transition-state theory on HSE06-D3(BJ)//r2SCAN+rVV10 (no better than guessing on published processes) run on Cu with native oxide, represented by Cu2O(100) bearing 5.6 bridging OH/nm², compared to SiOCH-like methylated a-SiO2 bearing 2.8 Si-CH3/nm² and 1.4 OH/nm², initial uptake of bis(ethylcyclopentadienyl)ruthenium after the inhibitor (dimethylamino)trimethylsilane (100 Pa; a full layer wherever it stays), precursor pressure of 10 Pa (remark: r2SCAN+rVV10 missed its lab check on sticking probabilities; first steps on ideal surfaces, not a film's selectivity; one patch of a glass that a learned potential made; the slab may have a lower form; this approach missed its lab check on selectivity; uptake on oxidised Cu is rough) finished: base-10 logarithm of the oxidized-Cu-to-SiOCH uptake rate ratio at 150 °C = -10.0, base-10 logarithm of the oxidized-Cu-to-SiOCH uptake rate ratio at 250 °C = -8.2, base-10 logarithm of the oxidized-Cu-to-SiOCH uptake rate ratio at 350 °C = -6.6